Compound  Symmetry  System  Functional  Remark  Result
H5K3Mn  I4/mcm  neutral K vacancy defect (10-fold site), 36-atom cell  r2SCAN  not the ground state  net spin moment of the cell 19 μB; largest spin moment on one atom 3.646 μB
Al5Ga  P-3m1  Ge at the Ga position, 1 in 4  r2SCAN  -  substitution energy 0.45 eV
K2IrCl2Br4  C2/m  -  r2SCAN  -  magnetic moment 0.11 μB/atom
(100)-oriented Fe3Mn2Ni2 surface  C2/m  14.8 Å film  PBEsol  not the ground state; doubtful  density of states within about 0.2 eV of the Fermi level 1.374 states/eV per atom; spin polarisation near the Fermi level -10.46 %; largest spin moment on one atom 2.530 μB
B2 RuV  -  Cu at the vanadium position, 25% Cu  SCAN+rVV10  -  density of states within about 0.4 eV of the Fermi level 0.854 states/eV per atom
AgAl5  P4/mmm  Sn substituting for Al (site 1 of 3), 1 in 20  r²SCAN-L  doubtful  density of states within about 0.4 eV of the Fermi level 0.346 states/eV per atom
Hf3N5Ti2  I4/mmm  neutral interstitial H, 50-atom cell  PBEsol  -  density of states within about 0.4 eV of the Fermi level 0.380 states/eV per atom
MnPdGa2  P4/mmm  (110) surface, 7.9 Å film  PBEsol+DMFT  -  largest lasting moment of a d shell in the paramagnet 2.993 μB; largest instantaneous moment of a d shell 3.265 μB
(11-20)-oriented AuBaO2 surface  P63/mmc  10.5 Å film  MACE-MPA-0 (machine-learned potential)  -  surface energy 0.41 J/m2
I2Rb  I4/mmm  -  HSE06  -  lattice constant a 5.116 Å; lattice constant c 25.07 Å; density 3.435 g/cm³; mean distance to the nearest neighbour 3.269 Å; mean distance from I to its nearest neighbour 3.058 Å
AlMgRh2  P4/mmm  neutral Mg on the Al site, 32-atom cell  HSE06  -  density of states within about 0.4 eV of the Fermi level 0.259 states/eV per atom
MgMoN2  P63/mmc  Sc at the Mg position, 12.5% Sc  PBEsol  doubtful: the moment doesn't fit the electron count, so bands are partly filled on this k-mesh  calculated widest gap near the Fermi level 0.599 eV; calculated gap between filled and empty levels 0.000 eV